strontium iridium germanide Sr2Ir3Ge [#166]
functional: HSE06 hybrid DFT
computed band gap E_g: 0.0 eV